First-principles data

amorphous In-Ga-Zn oxide (In:Ga:Zn = 10:1:1), mean spectrum of 56 random O atoms, defect-free, 1 eV broadening, energy scale calibrated to ZnO's measured peak
functional: r²SCAN with half a core hole
remark: such values missed their lab check; a learned potential made the glass
onset of the O K-edge absorption (where the cross-section reaches 0.25 Mb): 531.30 eV
centroid of the O K-edge absorption (over 528 to 548 eV): 538.45 eV
peak energy of the O K-edge absorption (1st of 2 peaks): 533.5 eV
peak energy of the O K-edge absorption (2nd of 2 peaks): 538.2 eV

hexagonal lanthanum sesquioxide [P-3m1, trigonal], complex of hafnium replacing lanthanum and a lanthanum monovacancy (Hf_La–V_La), lowest formation energy configuration for each q
functional: DD-r²SCAN
remark: not checked against measurements
relaxation volume (charge 0): 4.0 Å³
slope of the formation energy with tensile biaxial strain in the (001) plane (charge 0): -84 meV/%
slope of the formation energy with tensile strain under uniaxial stress along [100] (charge 0, minimum over orientations): -24 meV/%
slope of the formation energy with tensile strain under uniaxial stress along [100] (charge 0, maximum over orientations): -11 meV/%